First-principles data

[r²SCAN] BiPd₇Sm₈Sb₁₆ (I4̄m2, tetragonal): elastic shear modulus = 31 GPa, Young's modulus (Y) = 83 GPa
[r2SCAN+rVV10] La6Ge2AsTe3 (C2/m): elastic shear modulus = 36 GPa, Young's modulus (Y) = 90 GPa
[r²SCAN] ZrTaN3 (Pnma): elastic shear modulus = 150 GPa, Young's modulus (Y) = 382 GPa
[r2SCAN+rVV10] Janus SnSeS (P3m1): elastic shear modulus = 21 GPa, Young's modulus (Y) = 53 GPa
[r2SCAN+rVV10] MgInGaS4 (I-4): elastic shear modulus = 21 GPa, Young's modulus (Y) = 54 GPa
[r²SCAN] Pd₄CaP₂ (P4₂/mnm, tetragonal): elastic shear modulus = 39 GPa, Young's modulus (Y) = 106 GPa
[r²SCAN] Sc₂YSi₄ (Cmcm, orthorhombic): elastic shear modulus = 63 GPa, Young's modulus (Y) = 154 GPa
[r2SCAN+rVV10] Pt3Bi4Te2 (P31m): elastic shear modulus = 20 GPa, Young's modulus (Y) = 54 GPa
[r²SCAN] Co₃Ni₂O₈ (C2/m, monoclinic): elastic shear modulus = 94 GPa, Young's modulus (Y) = 241 GPa
[r2SCAN+D4] 3R-Nb₂CS₂: elastic shear modulus = 45 GPa, Young's modulus (Y) = 110 GPa
[r²SCAN] CuZr₂GeSi₃ (Cmcm, orthorhombic): elastic shear modulus = 93 GPa, Young's modulus (Y) = 227 GPa
[r2SCAN+U] Li4Mn3V3Sb2O16 (P1): elastic shear modulus = 69 GPa, Young's modulus (Y) = 178 GPa